DFT results

| Compound | Space group | Theory | Bulk modulus [GPa] |
|---|---|---|---|
| C26H16Te2 | P21/c | rVV10 | 15 |